First-principles data

At the r2SCAN level, the strontium scandium oxide Sr3Sc2O6 (space group I4/mmm) shows a density of 4.51 g cm⁻³, an E_compound − E_competing phases of 35 meV per atom and an E_coh per atom of 6.14 eV per atom.
At the r2SCAN level, the lutetium boride LuB3 (space group Pbam) shows a density of 7.65 g cm⁻³, an E_compound − E_competing phases of 241 meV per atom, an E_coh per atom of 6.15 eV per atom and a DOS at the Fermi level of 0.31 per eV per atom.
According to r2SCAN, Ta3C2 (space group Fddd) has a density of 14.66 g cm⁻³, an E_compound − E_competing phases of 52 meV per atom, an E_coh per atom of 8.48 eV per atom and a DOS at the Fermi level of 0.45 per eV per atom.
At the r2SCAN level, the zinc manganese oxide ZnMnO2 (space group P3m1) shows a density of 5.11 g cm⁻³, an E_compound − E_competing phases of 21 meV per atom and an E_coh per atom of 4.35 eV per atom.